With HSE06 (relaxed in HSE06), we obtain for H_O (one H on an O site) in amorphous In-Ga-Zn oxide with In:Ga:Zn = 4:1:1 (15 potential electron traps sampled, Fermi level at the conduction band bottom) (remark: a learned potential made the glass; not checked against measurements) a fraction of sites for which q = +1 is the stable charge state of 100 %. Calculations on an O vacancy holding one H in amorphous In-Ga-Zn oxide (In:Ga:Zn = 3:1:2) (17 sampled sites that can trap electrons, Fermi level at the conduction band minimum) with hybrid DFT (HSE06) (remark: a learned potential made the glass; not checked against measurements) yield a fraction of sites for which q = +1 is the stable charge state of 100 %. Calculations on an O vacancy holding one H in amorphous In-Ga oxide (In:Ga = 1:2) (24 potential electron traps sampled, Fermi level at the conduction band bottom) with hybrid DFT (HSE06) (remark: a learned potential made the glass; not checked against measurements) yield a fraction of sites for which q = +1 is the stable charge state of 100 %. Calculations on H_O (one H on an O site) in amorphous In-Ga-Zn oxide with In:Ga:Zn = 2:1:2 (19 potential electron traps sampled, Fermi level at the conduction band bottom) with DFT (r2SCAN) (remark: a learned potential made the glass; not checked against measurements) yield a fraction of sites for which q = +1 is the stable charge state of 100 %.